Simulation summary

Fe6TiGe6 (space group P6/mmm, No. 191); r2SCAN meta-GGA; real permittivity ε′ at 633 nm: 4.1; ε″(633 nm): 26
Mo6Ta (space group R-3, No. 148); r2SCAN meta-GGA; real permittivity ε′ at 633 nm: -1.4; ε″(633 nm): 28
GaInCu (space group F-43m, No. 216); r2SCAN meta-GGA; real permittivity ε′ at 633 nm: 2.3; ε″(633 nm): 40
Ru3Y5 (space group I4/mcm, No. 140); r2SCAN meta-GGA; real permittivity ε′ at 633 nm: 0.89; ε″(633 nm): 24
InZnPt (space group F-43m, No. 216); r2SCAN meta-GGA; real permittivity ε′ at 633 nm: -19; ε″(633 nm): 7.5
Rh2Sc3Y (space group Pmc21, No. 26); r2SCAN meta-GGA; real permittivity ε′ at 633 nm: 0.00; ε″(633 nm): 17
Sr2Ag4SnBi3 (space group P-4m2); r²SCAN+rVV10; real permittivity ε′ at 633 nm: 3.5; ε″(633 nm): 14
Zn3Pt2Sr3 (space group Cmcm, No. 63); r2SCAN meta-GGA; real permittivity ε′ at 633 nm: -3.6; ε″(633 nm): 12
CuNbGeSi (space group P4/nmm, No. 129); r2SCAN meta-GGA; real permittivity ε′ at 633 nm: 17; ε″(633 nm): 28
Y2As (space group Cmcm, No. 63); r²SCAN+rVV10; real permittivity ε′ at 633 nm: 0.86; ε″(633 nm): 11
SmZnTl (space group P63/mmc); r2SCAN meta-GGA; real permittivity ε′ at 633 nm: -0.83; ε″(633 nm): 16
Sc3AuC (space group I4/mcm); r2SCAN meta-GGA; real permittivity ε′ at 633 nm: 8.8; ε″(633 nm): 11
AgNiSc2 (space group P4/mmm, No. 123); r2SCAN meta-GGA; real permittivity ε′ at 633 nm: -1.4; ε″(633 nm): 6.7
RhNiCo (space group Imm2, No. 44); r2SCAN meta-GGA; real permittivity ε′ at 633 nm: -14; ε″(633 nm): 28
RuTm3 (space group Pnma, No. 62); r2SCAN meta-GGA; real permittivity ε′ at 633 nm: 2.8; ε″(633 nm): 21
NiPd2As4 (space group C2/m); r2SCAN meta-GGA; real permittivity ε′ at 633 nm: -8.4; ε″(633 nm): 27
CdAu3 (space group I4/mmm, No. 139); r2SCAN meta-GGA; real permittivity ε′ at 633 nm: -13; ε″(633 nm): 4.8
In4I4Br (space group C2/m, No. 12); r²SCAN+rVV10; real permittivity ε′ at 633 nm: 8.1; ε″(633 nm): 0.53
AlCrHf2 (space group P4/mmm, No. 123); r2SCAN meta-GGA; real permittivity ε′ at 633 nm: 15; ε″(633 nm): 25
PdAu4Zn5 (space group P4/mmm); r2SCAN meta-GGA; real permittivity ε′ at 633 nm: -13; ε″(633 nm): 5.3
Ag6Mg2Ca3 (space group Im-3m, No. 229); r2SCAN meta-GGA; real permittivity ε′ at 633 nm: -13; ε″(633 nm): 6.4
PdSbTe (space group P21/c, No. 14); r²SCAN+rVV10; real permittivity ε′ at 633 nm: 3.6; ε″(633 nm): 23
Rh4Zr3Ca (space group R-3m, No. 166); r2SCAN meta-GGA; real permittivity ε′ at 633 nm: 0.00; ε″(633 nm): 15
Ga3AuAg4 (space group I4/mmm, No. 139); r2SCAN meta-GGA; real permittivity ε′ at 633 nm: -24; ε″(633 nm): 14
Al2Sr2Ge3 (space group C2/m, No. 12); r2SCAN meta-GGA; real permittivity ε′ at 633 nm: 13; ε″(633 nm): 11
CdPdEu (space group Pnma, No. 62); r2SCAN meta-GGA; real permittivity ε′ at 633 nm: -5.2; ε″(633 nm): 14
Pt2RhMg2Sc5 (space group P4/mbm, No. 127); r2SCAN meta-GGA; real permittivity ε′ at 633 nm: -2.3; ε″(633 nm): 18
ZnRuMnNb (space group F-43m, No. 216); r2SCAN meta-GGA; real permittivity ε′ at 633 nm: 8.7; ε″(633 nm): 36
Sn2Pt3Ca (space group P6/mmm, No. 191); r2SCAN meta-GGA; real permittivity ε′ at 633 nm: -6.8; ε″(633 nm): 17
Cu44Sr7As23 (space group Fm-3m, No. 225); r2SCAN meta-GGA; real permittivity ε′ at 633 nm: 9.6; ε″(633 nm): 13
Sn4Ir4Ca3 (space group I-43m, No. 217); r2SCAN meta-GGA; real permittivity ε′ at 633 nm: 4.8; ε″(633 nm): 11
Au2LaSr (space group P4/mmm, No. 123); r2SCAN meta-GGA; real permittivity ε′ at 633 nm: -9.8; ε″(633 nm): 9.3